When Sn6AuNi3(11-20) surface in R-3m (film thickness 4.3 Å) is calculated with PBEsol, the work function is 4.41 eV. When GaIn5P2Sb4 in Cm is calculated with PET-MAD-S 1.6 (machine-learned potential), the transverse speed of sound in a polycrystal is 2.111 km/s and the elastic Debye temperature is 224.2 K. We ran rVV10 on a 2D slab of SnCdSCl2 in Cmcm (2L) and found that its cleavage energy is 0.58 J/m2. We ran PET-MAD-S 1.6 (machine-learned potential) on RuTaHf2(110) surface in P4/mmm (film thickness 11.3 Å) and found that its surface energy is 2.29 J/m2. We ran LDA on Pd3Cu2O8 in Imm2 (remark: doubtful: it includes the strain energy of another functional's geometry) and found that its energy of mixing from Cu5O8 and Pd5O8 in the F-43m structure is -59.31 meV/atom. We ran TASK on Li2SrSnSe4 in I-42m and found that its calculated smallest direct gap is 2.637 eV. We ran HSE06 on BiZnTiLa2AsO2 in I2_12_12_1 (remark: doubtful: it includes the strain energy of another functional's geometry) and found that its energy of mixing from La2TiZnAs2O2 and La2TiZnBi2O2 in the P-4m2 structure is 17.14 meV/atom. We ran rSCAN on wolframite-type InVO4 in P2/c and found that its calculated band gap is 1.92 eV.